Task: estimate the HSE06 with spin-orbit coupling where it matters, averaged at 300 K, over all directions result for TiHf3Ba4O12 [P4/mmm] (carriers: holes).
Answer: avg. mh* at the HSE06 level 2.73 m0

Task: estimate the HSE06 with spin-orbit coupling where it matters, averaged at 300 K, over all directions result for GaOF [P41212].
Answer: avg. mh* at the HSE06 level 3.50 m0

Q: What does HSE06 with spin-orbit coupling where it matters, averaged at 300 K give for K2SnAs2S6 [P-3]?
A: The avg. mh* at the HSE06 level is 2.24 m0.

Experimentally, PbTe (Fm-3m) has a hole mass of 0.2 m_e (overall value).
Task: estimate the HSE06 with spin-orbit coupling where it matters, averaged at 300 K, over all directions result for B1 PbTe (carriers: holes).
Answer: avg. mh* at the HSE06 level 0.06 m0

Task: estimate the HSE06 with spin-orbit coupling where it matters, averaged at 300 K, over all directions result for CuHg2InSe4 [I-42m] (carriers: holes).
Answer: avg. mh* at the HSE06 level 0.70 m0

Task: estimate the HSE06 with spin-orbit coupling where it matters, averaged at 300 K, over all directions result for Al2InAs3 [Cc].
Answer: avg. mh* at the HSE06 level 0.55 m0

Q: What does HSE06 with spin-orbit coupling where it matters, averaged at 300 K give for SnBeAg2Se4 [I-42m]?
A: The avg. mh* at the HSE06 level is 0.52 m0.

Task: estimate the HSE06 with spin-orbit coupling where it matters, averaged at 300 K, over all directions result for AlGeP [P3m1].
Answer: avg. mh* at the HSE06 level 0.29 m0

Task: estimate the HSE06 with spin-orbit coupling where it matters, averaged at 300 K, over all directions result for SnIn2ZnP4 [I-42m] (carriers: holes).
Answer: avg. mh* at the HSE06 level 0.52 m0

Q: What does HSE06 with spin-orbit coupling where it matters, averaged at 300 K, over all directions give for BeZnTe2 [I-42d]?
A: The avg. mh* at the HSE06 level is 0.43 m0.

Task: estimate the HSE06 with spin-orbit coupling where it matters, averaged at 300 K, over all directions result for CuAlSeS [I212121].
Answer: avg. mh* at the HSE06 level 1.11 m0

Task: estimate the HSE06 with spin-orbit coupling where it matters, averaged at 300 K, over all directions result for ordered HgTe0.8S0.2 [P3m1].
Answer: avg. mh* at the HSE06 level 0.32 m0

Task: estimate the HSE06 with spin-orbit coupling where it matters, averaged at 300 K, over all directions result for orthorhombic perovskite RuPrO3 (remark: without spin-orbit coupling).
Answer: avg. mh* at the HSE06 level 3.70 m0

Task: estimate the HSE06 with spin-orbit coupling where it matters, averaged at 300 K, over all directions result for ordered Ga0.25Al0.75N [Pmn21].
Answer: avg. mh* at the HSE06 level 1.08 m0

Q: What does HSE06 with spin-orbit coupling where it matters, averaged at 300 K, over all directions give for In3AsSe2S [Pmn21]?
A: The avg. mh* at the HSE06 level is 1.00 m0.

Task: estimate the HSE06 with spin-orbit coupling where it matters, averaged at 300 K, over all directions result for Mg2AuTaO6 [P21/m].
Answer: avg. mh* at the HSE06 level 1.16 m0

Task: estimate the HSE06 with spin-orbit coupling where it matters, averaged at 300 K, over all directions result for langasite-type TaGa3Ba3Si2O14 (carriers: holes).
Answer: avg. mh* at the HSE06 level 4.80 m0

Q: What does HSE06 with spin-orbit coupling where it matters, averaged at 300 K give for S4N2 [P42nm]?
A: The avg. mh* at the HSE06 level is 11.90 m0.

Q: What does HSE06 with spin-orbit coupling where it matters, averaged at 300 K, over all directions give for irarsite (IrAsS) [P213]?
A: The avg. mh* at the HSE06 level is 0.485 m0.

Task: estimate the HSE06 with spin-orbit coupling where it matters, averaged at 300 K, over all directions result for BiSrLi [Pnma] (carriers: both).
Answer: avg. mh* at the HSE06 level 0.197 m0

Q: What does HSE06 with spin-orbit coupling where it matters, averaged at 300 K, over all directions give for defect chalcopyrite In2CdTe4 [I-4] (carriers: holes)?
A: The avg. mh* at the HSE06 level is 0.44 m0.

Task: estimate the HSE06 with spin-orbit coupling where it matters, averaged at 300 K, over all directions result for AgCdInS3 [Cm].
Answer: avg. mh* at the HSE06 level 0.77 m0

Task: estimate the HSE06 with spin-orbit coupling where it matters, averaged at 300 K, over all directions result for Li2SnSiS4 [I-42m] (carriers: holes).
Answer: avg. mh* at the HSE06 level 0.63 m0

Task: estimate the HSE06 with spin-orbit coupling where it matters, averaged at 300 K, over all directions result for ordered GaSe0.75S0.25 [P63mc].
Answer: avg. mh* at the HSE06 level 0.43 m0